defect complex V_O + 2 F near the heterointerface of an amorphous HfO2 film on amorphous In2O3, 2.4 angstroms inside the In2O3 (amorphous) from interface 1; DFT (r2SCAN) (remark: one site in one model; a lower structure may be missing; not checked against measurements); dissociation energy into 2 separate interstitial F atoms 5.8 Å into amorphous In2O3 (positive if bound), Fermi level at the valence band maximum of amorphous In2O3: 1.63 eV